Calculated properties

unsupported monoclinic θ-Al$_{2}$O$_{3}$(001) film (C2/m, 6 cation layers), indexed on a 11.8 × 2.9 × 5.6 Å cell, 2×1 cell, with 1 × (O replaced by 2 Cl) on each face per 34 Å² cell; r2SCAN+rVV10 (remark: not checked against measurements); in-plane surface stress τ in the direction of the 5.81 Å cell vector (positive in tension): 0.41 N/m; surface stress perpendicular to the 5.81 Å cell edge (tensile positive): 1.97 N/m; surface shear stress magnitude along the 5.81 Å cell vector: 1.87 N/m